DFT results

crystal & symmetry & system & theory & remark & result \\
\hline
4H-SiC & - & $\mathrm{Mg_{Si}}$–$\mathrm{Mg_{Si}}$, on the hexagonal site of Si and the quasi-cubic site of Si, net spin 2 μB at charge 0 and 3 μB at charge -1, in a metastable form at charge -1 & HISS & the spin is unsure; may be a broken-symmetry spin state; such values missed their lab check & vertical transition energy for radiative electron capture, initial charge state 0 2.22 eV; vertical photoionization energy for electron emission from charge state -1 3.10 eV; photon energy of vertical emission on hole capture at charge -1, if radiative 0.58 eV; vertical excitation energy from the VBM to the defect level, initial charge state 0 1.46 eV \\
rutile TiO2 & P42/mnm & vacancy of Ti, net spin 1 μB at charge -3 and 0 μB at charge -4 & DD-r2SCAN & one charge is never the lowest (negative U); depends on the cell's size; such values missed their lab check & vertical transition energy for radiative electron capture, initial charge state -3 1.52 eV \\